First-principles data

| crystal | symmetry | case | functional | mean outward NN displacement Δr around the defect [Å] | maximum host-atom displacement [Å] |
|---|---|---|---|---|---|
| ZrTaS₂Te₂ | P3m1 | neutral vacant tellurium site (next to 3 Ta), 24 atoms per supercell | r²SCAN+D3(BJ) | 0.362 | 0.445 |
| FeCoGa | I4mm | neutral antisite gallium on the cobalt sublattice, 27 atoms per supercell | PBEsol | 0.044 | 0.050 |
| Sr2Au4AgZn3 | P-4m2 | neutral Zn vacancy (4-fold site), 30-atom cell | r2SCAN | 0.166 | 0.213 |
| Sc₄TiAl₃ | P4/mmm | neutral vacant titanium site, 32 atoms per supercell | PBEsol | -0.102 | 0.102 |
| Zr₄MoIn₃ | P4/mmm | neutral antisite molybdenum on the zirconium sublattice (12-fold site), 32 atoms per supercell | r2SCAN | -0.075 | 0.258 |
| Zr₇Te | Fm3̄m | neutral antisite tellurium on the zirconium sublattice (next to 12 Zr), 32 atoms per supercell | r2SCAN | 0.071 | 0.071 |
| MgPt₆Pd | Fm3̄m | neutral vacant palladium site, 32 atoms per supercell | r2SCAN | -0.058 | 0.058 |
| Ir2Rh3 | P-1 | neutral Rh vacancy (site 1 of 3), 30-atom cell | r2SCAN | -0.030 | 0.054 |
| Sr₆AuN | C2/m | neutral vacant nitrogen site, 32 atoms per supercell | r2SCAN | 0.338 | 0.404 |
| SnGe6Si | Amm2 | neutral Ge-on-Si antisite, 32-atom cell | r2SCAN | 0.036 | 0.038 |
| CsNa₂As | Pmmn | neutral vacant arsenic site, 32 atoms per supercell | r2SCAN | 0.061 | 0.259 |
| Mo2SSe2Te | P-6m2 | neutral Mo vacancy (next to 3 Se and 3 Te), 36-atom cell | r²SCAN+rVV10 | -0.039 | 0.167 |
| V₃Mo₂Pd | P4/mmm | neutral antisite molybdenum on the vanadium sublattice (next to 8 Mo and 6 V), 24 atoms per supercell | r2SCAN | 0.013 | 0.031 |
| TiHf₂NbC₄ | R3m | neutral antisite hafnium on the niobium sublattice, 32 atoms per supercell | r2SCAN | 0.026 | 0.028 |
| Pd₇Au₆Sn₃ | P4/mmm | neutral antisite tin on the gold sublattice (site 3 of 3), 32 atoms per supercell | r2SCAN | 0.027 | 0.173 |
| WMo3C4 | Pmn21 | neutral Mo vacancy (site 3 of 3), 32-atom cell | r2SCAN | 0.090 | 0.104 |